the (10-14) 9R-barium manganite surface was studied in r2SCAN+U, where its surface formation energy equals 1.08 J/m².
the (001) K$_2$ZnMo$_2$O$_8$ surface in P-4, #81 was studied in r2SCAN+rVV10, where its surface formation energy equals 0.23 J/m².
the (112) BaLa$_2$S$_2$F$_4$ surface in I4/mmm, #139 was studied in DFT-r2SCAN, where its surface formation energy equals 0.58 J/m².
The (331) surface of ZrNb2W in Fm-3m was studied in DFT-PBEsol, where its surface formation energy equals 2.41 J/m².
the (12-32) rhombohedral lanthanum aluminate surface in R-3c, #167 was studied in DFT-r2SCAN, where its surface formation energy equals 1.57 J/m².
the (116) La$_2$MoO$_6$ surface in I-42m, #121 was studied in DFT-r2SCAN (remark: perhaps lowered by a distortion), where its surface formation energy equals 0.65 J/m².
the (131) YAl$_3$O$_6$ surface in C2/m, #12 was studied in DFT-r2SCAN, where its surface formation energy equals 1.20 J/m².
the (100) Pb$_3$CrO$_6$ surface in P-1, #2 (no spin) was studied in DFT-r2SCAN, where its surface formation energy equals 0.29 J/m².
Within DFT-r2SCAN, the (110) CaMgPd$_2$ surface in Fm-3m, #225 is found to have a surface formation energy of 0.77 J/m².
the (100) silicon disulfide surface in I-4, #82 was studied in DFT-r2SCAN, where its surface formation energy equals 0.25 J/m².
Within r2SCAN+rVV10, the (112) K$_2$NaGaH$_2$F$_4$ surface in I4/mmm, #139 is found to have a surface formation energy of 0.45 J/m².
The (10-13) surface of Tl2S in P-3m1 was studied in r2SCAN+rVV10 (remark: perhaps lowered by a distortion), where its surface formation energy equals 0.26 J/m².
the (104) Ir$_5$Al$_3$ surface in P4/mmm, #123 was studied in DFT-r2SCAN, where its surface formation energy equals 1.93 J/m².
the (101) Ba$_2$SnSbO$_6$ surface in I4/mmm, #139 was studied in r2SCAN+rVV10, where its surface formation energy equals 1.13 J/m².
the (11-1) Cd$_2$In$_6$Sn$_2$AsP$_9$ surface in C2, #5 was studied in r2SCAN+rVV10 (remark: may be polar), where its surface formation energy equals 0.91 J/m².
Within DFT-r2SCAN, the (100) NbSiO$_3$N surface in Ima2, #46 is found to have a surface formation energy of 0.96 J/m².
the (001) TlAgS surface in Pnma, #62 was studied in DFT-r2SCAN, where its surface formation energy equals 0.25 J/m².
the (001) TaW surface in Cmmm, #65 was studied in DFT-r2SCAN, where its surface formation energy equals 3.10 J/m².
the (11-1) Cs$_2$MgTiTe$_4$ surface in C2/c, #15 was studied in r2SCAN+rVV10, where its surface formation energy equals 0.26 J/m².
Within DFT-r2SCAN, the (221) Li$_2$Zn$_3$GeP$_4$ surface in P-42m, #111 (remark: may be polar) is found to have a surface formation energy of 0.74 J/m².
The (001) surface of FeCoB in Fmmm was studied in DFT-r2SCAN, where its surface formation energy equals 2.74 J/m².
Within DFT-r2SCAN, the (201) Sc$_3$ZrN$_3$ surface in Cm, #8 is found to have a surface formation energy of 1.79 J/m².
the (130) RbBa$_3$O$_2$ surface in Cmcm, #63 was studied in DFT-r2SCAN, where its surface formation energy equals 0.13 J/m².
the (011) α-PbO2-type germanium dioxide surface in Pbcn, #60 was studied in DFT-r2SCAN, where its surface formation energy equals 1.43 J/m².